DFT results

| formula | space group | system | theory | remark | result | experiment |
|---|---|---|---|---|---|---|
| ordered MoS0.5SeTe0.5 | R3m | (0001) biaxial strain, ε = +2.4% | r2SCAN+D3(BJ)-ATM | - | energy relative to the unstrained cell 15.61 meV/atom; mean in-plane stress, positive in tension 4.775 GPa | - |
| Nb4AuGaC2 | P-6m2 | - | HSE | - | density of states within about 0.2 eV of the Fermi level 0.317 states/eV per atom | - |
| LiICl2 | R-3m | - | r²SCAN | doubtful: it relaxed to a cell whose proportions differ from the given one's by over 8% | calculated band gap 2.1 eV | - |
| NbRuGe | P-6m2 | - | PET-OMAD-S (machine-learned potential) | - | formation energy -0.4 eV/atom | - |
| Cu2SiS3 | Cmc21 | uniaxial [100] strain of +1% | GGA-PBEsol | - | energy relative to the unstrained cell 0.581 meV/atom; uniaxial stress, positive in tension 1.094 GPa | - |
| ordered Hg0.25Mg0.75S0.5Te0.5 | P3m1 | - | r²SCAN | - | density 4.332 g/cm³; mean distance to the nearest neighbour 2.577 Å; lattice constant a 4.315 Å; lattice constant c 14.10 Å; mean distance from the Mg site to its 4 nearest neighbours 2.631 Å | - |
| hexagonal zinc(II) sulfide | - | (10-10) biaxial strain, ε = +1% | HSE | - | calculated smallest direct gap 3.324 eV | unstrained ZnS (2H, P63mc): band gap 3.91 eV (2 K, gap at Gamma) |
| TiMo2 | Fd-3m | - | HSE | - | density of states within about 0.2 eV of the Fermi level 0.374 states/eV per atom | - |
| RbCd2BO3Br2 | R32 | - | GGA-PBEsol | - | volume 27 Å³/atom | - |
| K2HgSnSSe3 | Cm | - | DFT-LDA | - | electron effective mass 0.17 m_e | - |
| SrAg4Sb2 | R-3m | - | SCAN+rVV10 | - | density of states within about 0.2 eV of the Fermi level 0.142 states/eV per atom | - |
| VFeCoGa | F-43m | (001) biaxial strain, ε = -1.6% | PBEsol+SOC | - | calculated band gap 0.0 eV | - |
| BaPt2Cu3 | P6/mmm | - | GGA-PBEsol | - | calculated band gap 0.0 eV | - |
| TlInSeI6 | I-4 | - | GGA-PBEsol | without LO-TO splitting | highest zone-center phonon 179 cm-1 | - |
| Cu3In2FeS6 | C2 | - | r²SCAN | not the ground state; doubtful: it includes the strain energy of another functional's geometry | energy of mixing from CuInS2 and CuFeS2 in the P-4m2 structure -81.69 meV/atom | - |
| copper aluminium diselenide | P42/m | - | r2SCAN+D4 | - | formation energy -0.6 eV/atom | - |